Computed values

Within transition-state theory on HSE06-D3(BJ)//r2SCAN+rVV10, the reaction O-H* + HfCl4 → O-HfCl3* + HCl (first ligand exchange) on rutile SnO2(110), hydroxylated with 4.7 terminal OH/nm² and 4.7 bridging OH/nm² (surface cell area 1.29 nm²) (remark: r2SCAN+rVV10 missed its lab check on barriers; a higher saddle may lie on the way; a more strongly bound state lies off this path; sensitive to the slab's thickness; the products lie above the transition state) is found to have a base-10 logarithm of the rate constant (s⁻¹) at 100 °C, with the adsorbed state as the initial state of 3.5, a base-10 logarithm of the rate constant (s⁻¹) at 200 °C, with the adsorbed state as the initial state of 5.3, a base-10 logarithm of the rate constant (s⁻¹) at 300 °C, with the adsorbed state as the initial state of 6.4 and a base-10 logarithm of the rate constant (s⁻¹) at 400 °C, with the adsorbed state as the initial state of 7.3.
Within RPBE, a single H adatom on bare TiN(111), ending in Ti (remark: the same calculation in r2SCAN+rVV10 missed its lab check on barriers; the program warned about an electronic state; the slab's magnetism may be an artefact) is found to have a lowest hopping diffusion barrier of 0.361 eV.
Within PBEsol on r2SCAN geometries, Sn on Ta's site in amorphous Ta4N5 (mean over sites) (remark: not checked against measurements; a learned potential made the glass; only 1 site gave a value; sites were chosen for an easy hop of the host's atom) is found to have a vacancy-hop activation energy relative to Ta self-diffusion (migration barrier difference minus binding energy) of -0.88 eV.
Interstitial B in 4H-SiC (space group P63mc) (in the lowest form on its migration path) was studied in HSE (remark: not checked against measurements), where its minimum principal component of the elastic dipole tensor, charge state +1, Fermi level at the valence band maximum (positive for expansion) equals 0.5 eV, its P2 (principal elastic dipole components ordered P1 ≤ P2 ≤ P3, positive = expansive), q = +1, EF = E_VBM equals 0.5 eV and its highest principal component of the elastic dipole tensor, P_max (charge state +1, Fermi level at the valence band maximum, positive for expansion of the host) equals 9.4 eV.
Hf0.5Zr0.5O2 doped with 12.5% Nb (cation-site basis) in the polar orthorhombic Pca2_1 phase, with 3.12% cation vacancies (cation-site basis) as charge compensation (unstressed, one Zr14Hf13Nb4O64 SQS, uniform polarization inversion, polar → tetragonal → reversed polar) was studied in r²SCAN (remark: not checked against measurements; the tetragonal structure is no minimum here, so the path may pass by others), where its ferroelectric switching barrier equals 50.7 meV per formula unit, its energy difference between the reversed and initial states at fixed dopant positions equals 5.3 meV per formula unit and its spontaneous polarisation along c, taken as half the switched charge equals 52.0 μC/cm2.
the gas-phase reaction [InBr3]2 → 2 InBr3 was studied in ωB97M(2)//PBE0-D3(BJ), where its ΔH_298K of dissociation equals 114.1 kJ/mol.
An O atom (bonded to 3 In and 1 Zn at 1.95 to 2.30 Å) in low-density non-crystalline InGaZnO4 (mass density 5.53 g/cm³) (non-defective cell, melt-quench realization 1) was studied in LAK on r2SCAN geometries (remark: such values missed their lab check; a learned potential made the glass), where its electric quadrupole coupling constant C_Q of the O-17 nucleus equals 2.95 MHz.
Within r²SCAN, substitutional P on the O site in MgO (total magnetization (μB): 0 for q = +3, 1 for q = +2) (remark: it has rearranged away from the named sites; a lower electronic state was found; one charge is never the lowest (negative U); one vibration describes it poorly; such values missed their lab check) is found to have a Huang–Rhys factor in charge state +3, starting from the geometry of charge state +2 of 55, an effective harmonic phonon energy of the q = +3 potential energy curve in the +3/+2 configuration coordinate diagram of 40 meV, a Huang–Rhys factor in charge state +2, starting from the geometry of charge state +3 of 89 and an effective harmonic phonon energy of the q = +2 potential energy curve in the +3/+2 configuration coordinate diagram of 31 meV.
Within transition-state theory on r2SCAN+rVV10, the reaction Ru(tmm)(CO)3 → C7H5O3Ru* + H* (by C-H scission, and then H2O leaves to the gas, taking the surface's OH with it; Ru(tmm)(CO)3 = tricarbonyl(trimethylenemethane)ruthenium) on native cobalt oxide, modelled as wurtzite CoO(0001) with 5.7 bridging OH/nm² (10 Pa gas pressure, 1.40 nm² cell) (remark: this method missed its lab check on sticking probabilities; a lower path may exist; an upper limit; with estimated vibrations) is found to have a log10(net TOF / s⁻¹) at 150 °C, without competing reactions of -9.8, a log10(net TOF / s⁻¹) at 250 °C, without competing reactions of -7.4, a log10(net TOF / s⁻¹) at 350 °C, without competing reactions of -5.7 and a log10(net TOF / s⁻¹) at 450 °C, without competing reactions of -4.5.
Within r²SCAN, substitutional Ni on the Al site in AlN (total magnetization (μB): 2 for q = -1, 1 for q = -2) (remark: this method missed its lab check) is found to have a trap level Et − Ev (-1/-2) of 4.17 eV and a trap depth Ec − Et (-1/-2) of 0.73 eV.
Within optB88-vdW//rev-vdW-DF2, Cl-precovered Rh(111) (6.0 Cl per nm²) with adsorbed NH2 (1.01 nm² surface supercell) (remark: the same calculation in rev-vdW-DF2 missed its lab check on clean surfaces) is found to have an E_form using NH3 gas and H2 gas as references of -0.28 eV and a ΔΔE_ads vs. clean surface (positive = weaker binding) of 0.21 eV.
Within HISS, substitutional P on the Si site in beta-Si3N4 (space group P63/m) (total magnetization (μB): 0 for q = +1, 1 for q = 0) (remark: one charge is never the lowest (negative U); such values missed their lab check) is found to have a vertical defect-to-conduction-band transition energy, initial charge 0 of 3.37 eV and a vertical emission energy for radiative hole capture at charge state 0 of 3.25 eV.